DFT results

Q: What does DFT-HSE06 give for intermetallic Cu3In (100) in I4/mmm, No. 139 (3.8 Å film)?
A: The density of states within about 0.2 eV of the Fermi energy is 0.353 states/eV per atom.

Task: estimate the DFT-PBEsol result for intermetallic Fe2CoPd3 (101) in P4/mmm, No. 123 (10.3 Å film).
Answer: density of states within about 0.2 eV of the Fermi energy 1.089 states/eV per atom, spin polarisation near the Fermi level -76.72 % and maximum local spin moment 3.068 μB

Task: estimate the rMS-RPBEl result for a (11-20)-cut slab of hafnium zirconium bismuth antimonide HfZrBiSb (about 10 Å thick).
Answer: density of states within about 0.2 eV of the Fermi energy 0.626 states/eV per atom

Q: What does MS1 give for intermetallic CrPt5 (110) in P4/mmm, No. 123 (5.7 Å film)?
A: The density of states within about 0.2 eV of the Fermi energy is 1.158 states/eV per atom, the spin polarisation near the Fermi level is 15.80 % and the maximum local spin moment is 3.193 μB.

Task: estimate the r2SCAN+rVV10 result for a (001) slab of cobalt germanide Co2Ge in P4/nmm, No. 129 (5.8 Å film).
Answer: density of states within about 0.2 eV of the Fermi energy 0.697 states/eV per atom, spin polarisation near the Fermi level -24.44 % and maximum local spin moment 1.591 μB

Q: What does OFR2 give for intermetallic NiAgZn4 (100) in C2/m, No. 12 (17.2 Å film) (remark: doubtful)?
A: The density of states within about 0.2 eV of the Fermi energy is 0.313 states/eV per atom.

Task: estimate the MS-PBEl result for the (010) surface of Mg2Pd3Zn4 in C2/m (3.9 Å film).
Answer: density of states within about 0.2 eV of the Fermi energy 0.386 states/eV per atom

Q: What does DFT-r2SCAN give for intermetallic Zr2Pd3NiAl2 (11-20) in P3m1, No. 156 (6.3 Å film)?
A: The density of states within about 0.2 eV of the Fermi energy is 0.828 states/eV per atom.